* OH-terminated amorphous TiO<sub>2</sub> (4.1 OH nm⁻²), reaction Ru(tmm)(CO)3 → Ru(tmm)(CO)2* + CO (Ru(tmm)(CO)3 = tricarbonyl(trimethylenemethane)ruthenium) at a full inhibitor layer of bis(dimethylamino)dimethylsilane (bound by SiMe2(NMe2)2 + H* → SiC4H12N* + C2H7N; 2.0 per nm²), less one molecule per cell,, 1.46 nm² cell, gas at 10 Pa: transition-state theory on r2SCAN+rVV10 (remark: not checked against measurements; one patch of a glass that a learned potential made; with estimated vibrations) log₁₀ of the net reaction rate per surface site (s⁻¹) at 150 °C, side reactions ignored -13.2, log₁₀ of the net reaction rate per surface site (s⁻¹) at 250 °C, side reactions ignored -10.8, log₁₀ of the net reaction rate per surface site (s⁻¹) at 350 °C, side reactions ignored -9.2
* amorphous HfO2 with 6.7 OH per nm², reaction [C6H5N]H* + Hf(NMe2)4 → [C6H5N]Hf(NMe2)3* + HNMe2 (Hf(NMe2)4 = tetrakis(dimethylamido)hafnium) at a full inhibitor layer of aniline (bound by aniline + OH* → C6H6N* + H2O; 4.2 per nm²), less one molecule per cell,, 1.19 nm² cell, gas at 10 Pa: transition-state theory on r2SCAN+rVV10 (remark: not checked against measurements; one patch of a glass that a learned potential made; with estimated vibrations) log₁₀ of the net reaction rate per surface site (s⁻¹) at 150 °C, side reactions ignored -11.2, log₁₀ of the net reaction rate per surface site (s⁻¹) at 250 °C, side reactions ignored -10.2, log₁₀ of the net reaction rate per surface site (s⁻¹) at 350 °C, side reactions ignored -9.5
* amorphous Al2O3 with 7.2 OH per nm², reaction [C2H5O]* + HfCl4 → Cl* + [C2H5O]HfCl3 at a full inhibitor layer of ethanol (bound by EtOH + OH* → C2H5O* + H2O; 5.4 per nm²), 1.11 nm² cell, gas at 10 Pa: transition-state theory on ωB97M-V//r2SCAN+rVV10 (remark: not checked against measurements; from a constrained structure, not a true saddle; one patch of a glass that a learned potential made; the slab has a lower form; with estimated vibrations) log₁₀ of the net reaction rate per surface site (s⁻¹) at 150 °C, side reactions ignored 4.2, log₁₀ of the net reaction rate per surface site (s⁻¹) at 250 °C, side reactions ignored 4.1, log₁₀ of the net reaction rate per surface site (s⁻¹) at 350 °C, side reactions ignored 4.0
* OH-terminated amorphous SiO<sub>2</sub> (4.1 OH nm⁻²), reaction O-[C4H12NSi]* + HfI4 → O-HfI3* + [C4H12NSi]I at a full inhibitor layer of bis(dimethylamino)dimethylsilane (bound by SiMe2(NMe2)2 + H* → SiC4H12N* + C2H7N; 2.1 per nm²), 1.45 nm² cell, gas at 10 Pa: transition-state theory on HSE06-D3(BJ)//r2SCAN+rVV10 (remark: not checked against measurements; one patch of a glass that a learned potential made; the slab has a lower form; with estimated vibrations) log₁₀ of the net reaction rate per surface site (s⁻¹) at 150 °C, side reactions ignored -10.5, log₁₀ of the net reaction rate per surface site (s⁻¹) at 250 °C, side reactions ignored -8.9, log₁₀ of the net reaction rate per surface site (s⁻¹) at 350 °C, side reactions ignored -7.7
* 4H-SiC(0001) surface with one OH group bonded to each topmost Si, reaction OH* + aniline → NHPh* + H2O, 0.98 nm² cell, gas at 10 Pa: transition-state theory on optB88-vdW//r2SCAN+rVV10 (remark: r2SCAN+rVV10 missed its lab check on sticking probabilities; a higher saddle may lie on the way; an unconfirmed saddle; on the hexagonally stacked one of this polytype's two terraces; with estimated vibrations) log₁₀ of the net reaction rate per surface site (s⁻¹) at 150 °C, side reactions ignored -33.1, log₁₀ of the net reaction rate per surface site (s⁻¹) at 250 °C, side reactions ignored -26.8, log₁₀ of the net reaction rate per surface site (s⁻¹) at 350 °C, side reactions ignored -22.5, log₁₀ of the net reaction rate per surface site (s⁻¹) at 450 °C, side reactions ignored -19.4
* Mo(110) (clean surface), reaction Hf(NMe2)4 → C8H23HfN4* + H* (by C-H scission; Hf(NMe2)4 = tetrakis(dimethylamido)hafnium) at a full inhibitor layer of aniline (bound by aniline → C6H6N* + ½ H2; 2.6 per nm²), 1.54 nm² cell, gas at 10 Pa: transition-state theory on rev-vdW-DF2//r2SCAN+rVV10 (remark: not checked against measurements; a product has no bond to the surface, and might desorb; assumes that the H is carried off; with estimated vibrations) log₁₀ of the net reaction rate per surface site (s⁻¹) at 150 °C, side reactions ignored -15.7, log₁₀ of the net reaction rate per surface site (s⁻¹) at 250 °C, side reactions ignored -13.9, log₁₀ of the net reaction rate per surface site (s⁻¹) at 350 °C, side reactions ignored -12.6
* Ru(0001) (clean surface), reaction [C7H5O]* + HfCl4 → Cl* + [C7H5O]HfCl3* at a full inhibitor layer of benzaldehyde (bound by benzaldehyde → C7H5O* + ½ H2; 2.5 per nm²), 1.57 nm² cell, gas at 10 Pa: transition-state theory on rev-vdW-DF2//r2SCAN+rVV10 (remark: not checked against measurements; an unconfirmed saddle; the product can fall back, so it assumes a further step that takes 1 s; with estimated vibrations) log₁₀ of the net reaction rate per surface site (s⁻¹) at 150 °C, side reactions ignored -2.5, log₁₀ of the net reaction rate per surface site (s⁻¹) at 250 °C, side reactions ignored -4.1, log₁₀ of the net reaction rate per surface site (s⁻¹) at 350 °C, side reactions ignored -5.5
* amorphous Si<sub>3</sub>N<sub>4</sub> film surface with NH<sub>2</sub> and NH site densities of 4.3 and 4.3 nm⁻², respectively, reaction Ru(tmm)(CO)3 → Ru(tmm)(CO)2* + CO (Ru(tmm)(CO)3 = tricarbonyl(trimethylenemethane)ruthenium) at a full inhibitor layer of acetylacetone (enol) (bound by Hacac + NH2* → C5H7O2* + NH3; 3.4 per nm²), 1.16 nm² cell, gas at 10 Pa: transition-state theory on ωB97M-V//r2SCAN+rVV10 (remark: not checked against measurements; from a constrained structure, not a true saddle; its edge-sharing tetrahedra may be unusually reactive; one patch of a glass that a learned potential made; the final products' energy is unknown; the slab has a lower form; with estimated vibrations) log₁₀ of the net reaction rate per surface site (s⁻¹) at 150 °C, side reactions ignored -69.9, log₁₀ of the net reaction rate per surface site (s⁻¹) at 250 °C, side reactions ignored -56.6, log₁₀ of the net reaction rate per surface site (s⁻¹) at 350 °C, side reactions ignored -47.5
* bare TiN(100), reaction Ru(tmm)(CO)3 → Ru(tmm)(CO)2* + CO* (Ru(tmm)(CO)3 = tricarbonyl(trimethylenemethane)ruthenium) at a full inhibitor layer of benzenethiol (bound by PhSH → C6H5S* + ½ H2; 2.8 per nm²), 1.78 nm² cell, gas at 10 Pa: transition-state theory on r2SCAN+rVV10 (remark: not checked against measurements; a higher saddle may lie on the way; from a constrained structure, not a true saddle; its electronic state is in doubt; other bonds change too; the product can fall back, so it assumes a further step that takes 1 s; with estimated vibrations) log₁₀ of the net reaction rate per surface site (s⁻¹) at 150 °C, side reactions ignored -15.1, log₁₀ of the net reaction rate per surface site (s⁻¹) at 250 °C, side reactions ignored -14.8, log₁₀ of the net reaction rate per surface site (s⁻¹) at 350 °C, side reactions ignored -14.6
* hydroxylated monoclinic ZrO<sub>2</sub> (-111) surface with a bridging OH density of 4.5 nm⁻², reaction MoCl5 → MoCl4* + Cl*, 1.33 nm² cell, gas at 10 Pa: transition-state theory on HSE06-D3(BJ)//r2SCAN+rVV10 (remark: r2SCAN+rVV10 missed its lab check on sticking probabilities; an unconfirmed saddle; includes a rearrangement of the surface; other bonds change too; the product can fall back, so it assumes a further step that takes 1 s; the saddle may be that of another motion; with estimated vibrations) log₁₀ of the net reaction rate per surface site (s⁻¹) at 150 °C, side reactions ignored 3.4, log₁₀ of the net reaction rate per surface site (s⁻¹) at 250 °C, side reactions ignored 2.8, log₁₀ of the net reaction rate per surface site (s⁻¹) at 350 °C, side reactions ignored 2.3, log₁₀ of the net reaction rate per surface site (s⁻¹) at 450 °C, side reactions ignored 2.0
* W(110) (clean surface), reaction MoCl5 → MoCl4* + Cl* at a full inhibitor layer of 1,3-diisopropylimidazol-2-ylidene (bound by IiPr → C9H15N2* + ½ H2; 1.3 per nm²), less one molecule per cell,, 1.48 nm² cell, gas at 10 Pa: transition-state theory on r2SCAN+rVV10 (remark: not checked against measurements; from a constrained structure, not a true saddle; with estimated vibrations) log₁₀ of the net reaction rate per surface site (s⁻¹) at 250 °C, side reactions ignored 4.1, log₁₀ of the net reaction rate per surface site (s⁻¹) at 400 °C, side reactions ignored 4.1, log₁₀ of the net reaction rate per surface site (s⁻¹) at 550 °C, side reactions ignored 4.0
* Cu(111) (clean surface), reaction Ru(dmbd)(CO)3 → Ru(CO)3* + dmbd* (Ru(dmbd)(CO)3 = tricarbonyl(2,3-dimethylbutadiene)ruthenium) at a full inhibitor layer of butylphosphonic acid (bound by BuPO3H2 → PC4H10O3* + ½ H2; 5.4 per nm²), 1.48 nm² cell, gas at 10 Pa: transition-state theory on optB88-vdW//r2SCAN+rVV10 (remark: not checked against measurements; a surface atom is drawn up, over an unknown barrier; from a constrained structure, not a true saddle; its electronic state is in doubt; the final products' energy is unknown; the top may be a constrained point on the way into the layer; with estimated vibrations) log₁₀ of the net reaction rate per surface site (s⁻¹) at 150 °C, side reactions ignored -39.4, log₁₀ of the net reaction rate per surface site (s⁻¹) at 250 °C, side reactions ignored -32.6, log₁₀ of the net reaction rate per surface site (s⁻¹) at 350 °C, side reactions ignored -27.9
* OH-terminated amorphous Ta<sub>2</sub>O<sub>5</sub> (4.7 OH nm⁻²), reaction [C2H5O]* + Hf(NMe2)4 → NMe2* + [C2H5O]Hf(NMe2)3 (Hf(NMe2)4 = tetrakis(dimethylamido)hafnium) at a full inhibitor layer of ethanol (bound by EtOH + OH* → C2H5O* + H2O; 4.7 per nm²), less one molecule per cell,, 1.27 nm² cell, gas at 10 Pa: transition-state theory on rev-vdW-DF2//r2SCAN+rVV10 (remark: not checked against measurements; in the adsorbed product the ligand only bridges to the surface; no saddle was found; one patch of a glass that a learned potential made; the products lie above the transition state; the slab has a lower form; with estimated vibrations) log₁₀ of the net reaction rate per surface site (s⁻¹) at 150 °C, side reactions ignored 4.1, log₁₀ of the net reaction rate per surface site (s⁻¹) at 250 °C, side reactions ignored 3.9, log₁₀ of the net reaction rate per surface site (s⁻¹) at 350 °C, side reactions ignored 2.7